Simulation summary

When H interstitial in an amorphous In-Si mixed oxide (In:Si = 14:1 by moles of metal) (sample #5 (152 atoms), Fermi level at the CBM, relative to ½H2) is calculated with DD-PBE0 (remark: a learned potential made the glass; not checked against measurements; includes a lasting rearrangement of the glass), the formation energy of the charge -1 defect at its most stable site as an OH group with two electrons trapped alongside is 0.16 eV.